First-principles data

bixbyite In2O3, Se_O, charge state +4, Se relaxed off-center, resembling an interstitial–vacancy pair by DFT-r2SCAN => Se off-centering distance d_off 1.78 Å